NbS3-I (space group P-1), F on S's site, site 2i at 0.04 0.13 0.84 by DD-RSH-CAM → charge-state transition level (+/0) referenced to the VBM 0.34 eV, charge-state transition level (+/0) under the CBM 0.77 eV, charge-state transition level (0/-) referenced to the VBM 0.80 eV, charge-state transition level (0/-) under the CBM 0.31 eV
Zn2Ge2AsP3 (space group C2), Li substituting for Zn (LiZn) by hybrid DFT (HSE06) → charge-state transition level (0/-) referenced to the VBM 0.02 eV, charge-state transition level (0/-) under the CBM 1.77 eV
BaSO4 (space group Pnma), native O interstitial (O(i)) by DD-RSH-CAM → charge-state transition level (2+/+) referenced to the VBM 1.63 eV, charge-state transition level (2+/+) under the CBM 9.03 eV, charge-state transition level (+/0) referenced to the VBM 3.07 eV, charge-state transition level (+/0) under the CBM 7.59 eV, charge-state transition level (0/-) referenced to the VBM 4.62 eV, charge-state transition level (0/-) under the CBM 6.04 eV
orthorhombic Al2Mo3O12, native Al interstitial (Al(i)) by r2SCAN with HSE06 band edges (remark: further charges may be stable) → charge-state transition level (3+/2+) referenced to the VBM 1.94 eV, charge-state transition level (3+/2+) under the CBM 3.35 eV, charge-state transition level (2+/0) referenced to the VBM 3.84 eV, charge-state transition level (2+/0) under the CBM 1.45 eV
Sr4SeS3 (space group C2/m), Cl substituting for S (ClS), site 2d at 0 0.5 0.5 by hybrid DFT (HSE06) → charge-state transition level (+/0) referenced to the VBM 3.22 eV, charge-state transition level (+/0) under the CBM 0.05 eV
ZrO2 (space group P42/nmc), Si on O's site by hybrid DFT (HSE06) (remark: further charges may be stable) → charge-state transition level (4+/2-) referenced to the VBM 4.57 eV, charge-state transition level (4+/2-) under the CBM 1.15 eV
La3YO6 (space group Ia-3), native O interstitial (O(i)) by r2SCAN with HSE06 band edges (remark: further charges may be stable) → charge-state transition level (0/2-) referenced to the VBM 1.44 eV, charge-state transition level (0/2-) under the CBM 3.08 eV
CaMgSi (space group Pnma), Al substituting for Mg (AlMg) by hybrid DFT (HSE06) → charge-state transition level (+/0) referenced to the VBM 0.28 eV, charge-state transition level (+/0) under the CBM 0.01 eV
Ag3Cu3P2S8 (space group P1), Mn substituting for Cu (MnCu), site 1a at 0.49 0.86 0.75 by hybrid DFT (HSE06) → charge-state transition level (+/0) referenced to the VBM 1.86 eV, charge-state transition level (+/0) under the CBM 0.48 eV, charge-state transition level (0/2-) referenced to the VBM 2.25 eV, charge-state transition level (0/2-) under the CBM 0.09 eV
corundum (Al2O3), defect pair of C substituting for Al and Ca substituting for Al (CAl–CaAl) by hybrid DFT (HSE06) (remark: C_Al–Ca_Al(-4) has rearranged away from the named sites; the host may rearrange around C_Al–Ca_Al(-4); C_Al–Ca_Al(-4) may not be converged) → charge-state transition level (3-/4-) referenced to the VBM 7.00 eV, charge-state transition level (3-/4-) under the CBM 1.11 eV
KNa2O(OH) (space group I4mm), O vacancy (VO), site 2a at 0 0 0.36 by r2SCAN with HSE06 band edges (remark: further charges may be stable) → charge-state transition level (2+/+) referenced to the VBM 1.66 eV, charge-state transition level (2+/+) under the CBM 2.18 eV, charge-state transition level (+/0) referenced to the VBM 2.11 eV, charge-state transition level (+/0) under the CBM 1.73 eV
CdGa4Sb4Se (space group R3m), Se on Sb's site, site 3a at 0 0 0.95 by hybrid DFT (HSE06) → charge-state transition level (+/0) referenced to the VBM 0.80 eV, charge-state transition level (+/0) under the CBM 0.00 eV
Sr7Hf(BO3)6 (space group R-3), Gd substituting for Sr (GdSr), site 3a at 0 0 0 by r2SCAN with HSE06 band edges (remark: 4f levels left out) → charge-state transition level (+/0) referenced to the VBM 4.96 eV, charge-state transition level (+/0) under the CBM 1.17 eV
monoclinic HfO2 (space group P21/c), Al on Hf's site next to Sr on Hf's site by hybrid DFT (HSE06) (remark: the host may rearrange around Al_Hf–Sr_Hf(+1); a lower state of Al_Hf–Sr_Hf(+1) may be missing; the host may rearrange around Al_Hf–Sr_Hf(0)) → charge-state transition level (+/0) referenced to the VBM 0.30 eV, charge-state transition level (+/0) under the CBM 5.39 eV
Ga4As3P (space group P-43m), As vacancy (VAs) by DD-RSH-CAM (remark: further charges may be stable) → charge-state transition level (3+/+) referenced to the VBM 0.10 eV, charge-state transition level (3+/+) under the CBM 1.71 eV, charge-state transition level (+/-) referenced to the VBM 0.80 eV, charge-state transition level (+/-) under the CBM 1.01 eV, charge-state transition level (-/3-) referenced to the VBM 1.75 eV, charge-state transition level (-/3-) under the CBM 0.06 eV
BaY2O4 (space group Pnma), Cl substituting for O (ClO), site 4c at 0.38 0.25 0.52 by r2SCAN with HSE06 band edges → charge-state transition level (+/0) referenced to the VBM 4.81 eV, charge-state transition level (+/0) under the CBM 0.03 eV
zinc-blende InN, interstitial H atom (H(i)) by hybrid DFT (HSE06) → charge-state transition level (+/0) referenced to the VBM 0.47 eV, charge-state transition level (+/0) under the CBM 0.00 eV
Ga2Si2O7 (space group P21/c), native Ga interstitial (Ga(i)) by r2SCAN with HSE06 band edges (remark: further charges may be stable) → charge-state transition level (3+/+) referenced to the VBM 3.59 eV, charge-state transition level (3+/+) under the CBM 2.24 eV
cubic perovskite BaZrO3, antisite Zr on the Ba sublattice (ZrBa) by hybrid DFT (HSE06) (remark: further charges may be stable) → charge-state transition level (2+/+) referenced to the VBM 3.92 eV, charge-state transition level (2+/+) under the CBM 0.76 eV
LiTlS (space group P4/nmm), N substituting for S (NS) by r2SCAN+rVV10 with HSE06 band edges → charge-state transition level (3+/2+) referenced to the VBM 0.43 eV, charge-state transition level (3+/2+) under the CBM 1.08 eV, charge-state transition level (0/-) referenced to the VBM 0.87 eV, charge-state transition level (0/-) under the CBM 0.64 eV
B1 LiH, H vacancy (VH) by r2SCAN with HSE06 band edges → charge-state transition level (+/0) referenced to the VBM 2.82 eV, charge-state transition level (+/0) under the CBM 1.15 eV
GeAsSe (space group Pnna), I substituting for Se (ISe) by DD-RSH-CAM (remark: further charges may be stable) → charge-state transition level (+/-) referenced to the VBM 1.80 eV, charge-state transition level (+/-) under the CBM 0.76 eV
AgCuAl2Te4 (space group I-4), Mg substituting for Cu (MgCu) by r2SCAN+rVV10 with HSE06 band edges → charge-state transition level (+/-) referenced to the VBM 1.90 eV, charge-state transition level (+/-) under the CBM 0.22 eV
calcite-type ScBO3, native O interstitial (O(i)) by DD-RSH-CAM → charge-state transition level (+/0) referenced to the VBM 1.88 eV, charge-state transition level (+/0) under the CBM 6.50 eV, charge-state transition level (0/2-) referenced to the VBM 4.04 eV, charge-state transition level (0/2-) under the CBM 4.34 eV
alpha-NaFeO2-type SrHfN2 (space group R-3m), S substituting for N (SN) by hybrid DFT (HSE06) → charge-state transition level (+/0) referenced to the VBM 1.19 eV, charge-state transition level (+/0) under the CBM 0.00 eV
BeSiAsP (space group Cc), Be vacancy by hybrid DFT (HSE06) (remark: further charges may be stable) → charge-state transition level (-/2-) referenced to the VBM 0.95 eV, charge-state transition level (-/2-) under the CBM 0.76 eV
Cd5TeS4 (space group I-4m2), N substituting for Te (NTe) by hybrid DFT (HSE06) (remark: further charges may be stable) → charge-state transition level (0/-) referenced to the VBM 0.16 eV, charge-state transition level (0/-) under the CBM 1.22 eV
6H-SiC (space group P63mc), N on C's site, site 2a at 0 0 0.37 by r2SCAN with HSE06 band edges (remark: further charges may be stable) → charge-state transition level (+/0) referenced to the VBM 2.83 eV, charge-state transition level (+/0) under the CBM 0.08 eV [experimental value: SiC (6H, P63mc): defect level below the conduction band 0.142 eV (for N, donor), defect level below the conduction band 140 meV (for N, donor, cubic site)]
Cd2SnSiP4 (space group I-4), Si vacancy (VSi) by r2SCAN with HSE06 band edges → charge-state transition level (2+/+) referenced to the VBM 0.16 eV, charge-state transition level (2+/+) under the CBM 1.79 eV, charge-state transition level (+/0) referenced to the VBM 0.47 eV, charge-state transition level (+/0) under the CBM 1.49 eV, charge-state transition level (0/-) referenced to the VBM 1.73 eV, charge-state transition level (0/-) under the CBM 0.23 eV
Mg2TiO4 (space group P4122), Nb on Ti's site by hybrid DFT (HSE06) → charge-state transition level (+/0) referenced to the VBM 4.25 eV, charge-state transition level (+/0) under the CBM 0.98 eV
La2Si2O7 (space group C2/m), P substituting for Si (PSi) by r2SCAN with HSE06 band edges → charge-state transition level (+/-) referenced to the VBM 4.83 eV, charge-state transition level (+/-) under the CBM 1.39 eV
LiNbO3-type ZnSnO3 (space group R3c), interstitial H by DD-RSH-CAM → charge-state transition level (+/0) referenced to the VBM 4.36 eV, charge-state transition level (+/0) under the CBM 0.01 eV